DFT results

crystal, case, method, remark, mean length of the stretching bonds [Å]
"hydroxylated α-cristobalite SiO2(101) (single silanols, 4.9 OH/nm²)", "band of the antisymmetric N-C stretch of CH3 bonded to N (mixed with the rock of CH3 bonded to N; the lower in wavenumber of 2 such; one mode per cell) at the reacting site after the step O-H* + HfCp(NMe2)3 → O-Hf(C5H5)(NMe2)2* + HNMe2, in-plane cell area of 1.6 nm²", rev-vdW-DF2, the product may have lower forms, 1.467